Simulation summary

r2SCAN+D3(BJ) run on Sb₂Ga₂SSe₅ (Cm), -0.75% [001] uniaxial strain finished: volume per atom = 24.2 A^3/atom